formula; space group; case; theory; remark; result
α-Al2O3; -; La–C complex (La_{Al}–C_{Al}), charge +2, C1 symmetry, local vibrational mode: the 3rd highest of 3, mostly of atoms other than the defect's C; PBEsol at r²SCAN's lattice; its lab check passed, but had no case like this; ν_harm 1046 cm^-1
pristine GaN(10-10); -; "band of the antisymmetric Ga-N stretch of N bonded to three Ga and Hf (mixed with the motion of the slab's own bonds; Ga-N stretch of N bonded to three Ga and Hf; the 2nd highest in wavenumber of 3 such; 2 modes per cell) at the reacting site after the step HfCl4 → HfCl3* + Cl*, A_cell = 1.0 nm²"; r²SCAN+rVV10; the product may have lower forms; intensity-weighted average harmonic wavenumber 622 cm^-1
amorphous InGaZnO4 with 6.9 OH/nm²; -; "band of the rock of SiH2 bonded to two O (mixed with the skeletal bend at SiH2 bonded to two O; one mode per cell) at the reacting site after the step O-H* + O-SiH2(NEt2)* → (O)2SiH2* + HNEt2 (earlier: SiH2(NEt2)2 binds at O-H and loses NEt2 as HNEt2), A_cell = 1.2 nm²"; rev-vdW-DF2; "such values missed their lab check in r2SCAN+rVV10; one small patch, and a learned potential made the glass; the product may have lower forms"; ν̃_harm 664 cm^-1
α-cristobalite SiO2(101) with a single-silanol density of 4.9 nm⁻²; -; band of the O-H stretch of OH bonded to Hf and Si (one mode per cell) at the reacting site after the step Hf-O-H* + GaMe3 → Hf-O-GaMe2* + CH4 (earlier: HfCl4 binds at O-H and loses Cl as HCl, then H2O replaces the grafted group's Cl with OH, releasing HCl (three times)), A_cell = 1.6 nm²; DFT-PBEsol; "such values missed their lab check in r2SCAN+rVV10; the product may have lower forms"; ν̃_harm 3433 cm^-1
bare Ru(0001); -; band of the Mo-O stretch of O bonded to Mo and Ru (one mode per cell) at the reacting site after the step MoO2Cl* → MoO2* + Cl* (earlier: MoO2Cl2 dissociates at its bond to Cl), 1.0 nm² cell; r²SCAN+rVV10; "such values missed their lab check in r2SCAN+rVV10; the product may have lower forms"; ν̃_harm 751 cm^-1
AlN; -; Zr–Si complex (Zr_{Al}–Si_{Al}), charge 0, C1 symmetry, local vibrational mode: the only one, mainly a stretch of N-Si; HSE06 at r²SCAN's lattice; may lie within the host's longitudinal optical band; ν_harm 925 cm^-1
bare Mo(110); -; gain peak (mostly the C-H stretch of CH3 bonded to Mo and Si) in the infrared difference spectrum (after less before, reacting groups only, field normal to the surface, 20 cm-1 line width) of the step SiMe3(NMe2) → SiMe3* + NMe2*, 1.1 nm² cell; r²SCAN+rVV10; "such values missed their lab check in r2SCAN+rVV10; the product may have lower forms"; ν̃_harm 3020 cm^-1
Cu2O; Pn-3m; vacancy of Cu next to interstitial H, charge 0, C3v symmetry, local vibrational mode: the 3rd highest of 5, mostly of atoms other than the defect's H, in a phonon gap; DFT-r2SCAN; "its lab check passed, but had no case like this; may depend on the cell's size and k-points"; "ν_harm 487 cm^-1; harmonic frequency with the defect's H replaced by D 480 cm^-1"